r2SCAN meta-GGA predicts that a (010)-oriented surface of Zn24S23 (Cm) has an ionization potential of 6.38 eV.